The Ge primary knock-on atom (PKA) in germanium [Fd-3m, no. 227] (primary knock-on atom with 4 bonds to Ge, given 13.1 eV of kinetic energy along [-1 -0.48 0.9], 16° from head-on with a bonded neighbor, aimed 0.7 Å wide of the Ge atom 2.4 Å ahead, one 144-atom simulation at 0 K) was studied in r2SCAN molecular dynamics, where its number of Ge lattice sites left unoccupied equals 1, its number of surviving interstitials, off-site atoms and antisites equals 1, its number of replacement atoms (excluding antisites) equals 1 and its final PKA distance d_final from its starting site equals 2.0 Å.
Within r2SCAN molecular dynamics, a recoiling Si atom in SiGe [F-43m] (bonded to 4 Ge, 144-atom cell at 0 K, kicked along [1 1 0.17], 28° from pointing at a bonded neighbour, on a line that passes 0.5 Å from the Si atom 3.9 Å ahead, one trajectory after a recoil of 39.1 eV) (remark: may depend on the cell's size, as an interstitial ended nearer an image of its vacancy) is found to have a number of Ge lattice sites left unoccupied of 0.00, a number of Si lattice sites left unoccupied of 1, a number of surviving interstitials, off-site atoms and antisites of 3, a number of replacement atoms (excluding antisites) of 1 and a final PKA distance d_final from its starting site of 6.8 Å.